Computed values

Crystal  Space group  Case  Theory  Remark  Result
rutile TiO2  No. 136  Ta_Ti, charge 0, spin 1/2, about C2v symmetry, nucleus: O with 3 Ti at 1.86 to 2.03 Å, 2.03 Å from the atom with the most spin, mean of 2 alike, the higher in isotropic coupling's size of 2 such  r²SCAN on HSE06 geometries  the defect's images may have set the spin's place; the sign means little, as η is near 1  ¹⁷O nuclear quadrupole coupling e²Qq/h 1.12 MHz
MgO  No. 225  (Al_Mg–N_O) defect complex, charge +1, spin 1/2, about C2v symmetry, nucleus: O with 1 Al at 1.99 Å and 5 Mg at 2.10 to 2.24 Å, 2.81 Å from the atom with the most spin, mean of 4 alike  r²SCAN on HSE06 geometries  -  ¹⁷O nuclear quadrupole coupling e²Qq/h -1.58 MHz; local spin population from Voronoi analysis 0.014 electrons
HfO2  No. 29  (C_O–V_O) defect complex, charge +3, spin 1/2, on the O site with 3 Hf at a mean 2.10 Å and the O site with 4 Hf at a mean 2.18 Å, about C1 symmetry, nucleus: O with 3 Hf at 2.03 to 2.14 Å, 2.66 Å from the atom with the most spin  r²SCAN on HSE06 geometries  the electron may be partly the host's own  ¹⁷O nuclear quadrupole coupling e²Qq/h 1.81 MHz; local spin population from Voronoi analysis 0.039 electrons
monoclinic ZrO2  No. 14  Pd_Zr, charge -1, spin 1/2, about C1 symmetry, nucleus: O with 1 Pd at 1.97 Å and 2 Zr at 2.06 to 2.09 Å, 1.97 Å from the atom with the most spin  r²SCAN on HSE06 geometries  -  ¹⁷O nuclear quadrupole coupling e²Qq/h -6.32 MHz; local spin population from Voronoi analysis 0.015 electrons
β-Ga2O3  No. 12  Cd_Ga, charge +1, spin 1, on the Ga site with 6 O at a mean 2.00 Å, about Cs symmetry, nucleus: O with 2 Ga at 1.88 to 2.01 Å and 1 Cd at 2.17 Å, with the most spin, mean of 2 alike  r²SCAN on HSE06 geometries  -  ¹⁷O nuclear quadrupole coupling e²Qq/h -6.69 MHz; local spin population from Voronoi analysis 0.392 electrons
hexagonal La2O3  No. 164  Cu_La, charge -1, spin 1/2, about Cs symmetry, nucleus: O with 1 Cu at 2.12 Å and 5 La at 2.63 to 2.94 Å, 2.12 Å from the atom with the most spin  r²SCAN on HSE06 geometries  -  ¹⁷O nuclear quadrupole coupling e²Qq/h -3.92 MHz; local spin population from Voronoi analysis 0.127 electrons
α-Al2O3  No. 167  Cr_Al, charge +2, spin 1/2, about C1 symmetry, nucleus: O with 1 Cr at 1.82 Å and 3 Al at 1.92 to 2.07 Å, 1.82 Å from the atom with the most spin  DFT-HSE06  the sign means little, as η is near 1  ¹⁷O nuclear quadrupole coupling e²Qq/h 3.99 MHz; EFG asymmetry parameter η 0.93
rutile SnO2  No. 136  Ag_Sn, charge -1, spin 1, about D2h symmetry, nucleus: O with 2 Sn at 2.02 Å and 1 Ag at 2.12 Å, 2.12 Å from the atom with the most spin, mean of 2 alike  r²SCAN on HSE06 geometries  -  ¹⁷O nuclear quadrupole coupling e²Qq/h 7.25 MHz; local spin population from Voronoi analysis 0.148 electrons
alpha-quartz SiO2  -  (Mg_Si–S_O) defect complex, charge -1, spin 1/2, about C1 symmetry, nucleus: O with 1 Si at 1.57 Å and 1 Mg at 1.89 Å, 2.67 Å from the atom with the most spin  r²SCAN on HSE06 geometries  -  ¹⁷O nuclear quadrupole coupling e²Qq/h -2.19 MHz; local spin population from Voronoi analysis 0.142 electrons
HfZrO4  Pc  N on O's site next to Ta on Hf's site, polar orthorhombic phase, Hf and Zr in alternate (001) planes, charge +1, spin 1/2, on the O site with 2 Hf and 1 Zr at a mean 2.11 Å, about C1 symmetry, nucleus: O with 1 Ta at 2.07 Å, 1 Hf at 2.08 Å and 1 Zr at 2.20 Å, 2.64 Å from the atom with the most spin  r²SCAN on HSE06 geometries  this charge is never the stable one  ¹⁷O nuclear quadrupole coupling e²Qq/h 1.66 MHz; local spin population from Voronoi analysis 0.041 electrons